the study of doping limits (r²SCAN+rVV10, against HSE06's band edges) predicts that In<sub>2</sub>SiSe (space group I-42d, tetragonal) has a n-type doping limit below the conduction-band bottom of -0.41 eV, a p-type doping limit above the valence-band top of 0.61 eV and a lower doping limit of -0.41 eV.
r²SCAN gives Ti<sub>32</sub>N<sub>31</sub> (space group Pm-3m, cubic) (no spin) a formation energy of -1.93 eV per atom.